a-InGaZnO4:O_i, at a site where it rests at charge 0 as a peroxide ion, with O bonded to Ga at 1.94 Å, Ga at 2.32 Å, and O bonded to Ga at 1.89 Å, Zn at 2.27 Å, Zn at 2.36 Å
functional: r2SCAN meta-GGA
remark: a learned potential made the glass; not checked against measurements, and a related check on crystals missed; a single hole may be bound too weakly; one site in one model
trap depth E_c − E_t (0/-): 0.68 eV
trap depth E_c − E_t (-/2-): 1.21 eV
trap level E_t − E_v (0/-): 0.76 eV
trap level E_t − E_v (-/2-): 0.23 eV